| crystal | symmetry | system | functional | vacuum work function [eV] |
|---|---|---|---|---|
| Rh-Pt compound RhPt$_2$ | I4/mmm | (001) slab | r²SCAN+rVV10 | 5.59 |
| RuReTiSc$_2$BaGe | P4/nmm | (001) slab | r2SCAN | 1.87 |
| MoTa$_2$Te$_2$S$_4$ | R$\bar{3}$m | (0001) slab | r²SCAN+rVV10 | 6.02 |
| β′-Mg$_7$Y | - | (120) slab | r2SCAN | 3.44 |
| Ta-W compound Ta$_3$W | Immm | (114) slab | r2SCAN | 4.18 |
| Zr-Nb-Sn compound Zr$_{11}$NbSn$_6$ | P$\bar{3}$1m | (11$\bar{2}$2) slab | r2SCAN | 3.96 |
| Ca-Nb-Ga compound CaNb$_2$Ga$_4$ | I4/mmm | (112) slab | r2SCAN | 3.81 |
| TaWB$_2$ (tantalum tungsten boride) | Pmc2$_1$ | (010) slab | r2SCAN | 4.21 |
| V$_2$WAu$_2$C$_2$ (vanadium tungsten gold carbide) | P6$_3$/mmc | (0001) slab | r2SCAN | 4.35 |
| Gd3In5 | Cmcm | (010) surface | r2SCAN | 4.04 |
| ordered Hf$_{0.5}$Zr$_{0.5}$Ru | Fm$\bar{3}$m | (211) slab | r2SCAN | 3.41 |
| BaCuAl | P213 | (110) surface | r2SCAN | 2.29 |
| Co$_2$SiP | C2/m | (11$\bar{1}$) slab, no spin | r2SCAN | 4.85 |
| LiRh4In5 | C2/m | (101) surface | r²SCAN+rVV10 | 4.48 |
| Cu7Au5 | C2/m | (40-1) surface | r2SCAN | 4.95 |
| RhTe2 | Pa-3 | (110) surface | r²SCAN+rVV10 | 4.86 |